Within BEEF-vdW, a neutral K vacancy (6-fold site) in K3Pt2O4 [Cmcm] (36-atom cell) is found to have a DOS within ~0.4 eV of EF of 0.548 states/eV per atom.
Ag on the Ru site in AlCuCoRu [F-43m] (sublattice concentration 1/8) was studied in PBEsol, where its DOS within ~0.4 eV of EF equals 1.072 states/eV per atom, its spin polarization P close to the Fermi level equals -37.11 %, its net spin magnetic moment per cell equals 10.81 μ_B and its largest on-site spin moment equals 1.007 μ_B.
Within PBEsol, K on the Sr site in NiIrSr2O6 [I4/m] (sublattice concentration 1/8) (remark: doubtful: the moment doesn't fit the electron count, so bands are partly filled on this k-mesh) is found to have a DOS within ~0.4 eV of EF of 0.567 states/eV per atom, a spin polarization P close to the Fermi level of 6.08 %, a net spin magnetic moment per cell of 18.21 μ_B and a largest on-site spin moment of 1.655 μ_B.
A neutral S vacancy (next to 6 Y) in Y4ScS5 [I4/mmm] (50-atom cell) was studied in LDA, where its DOS within ~0.4 eV of EF equals 0.487 states/eV per atom.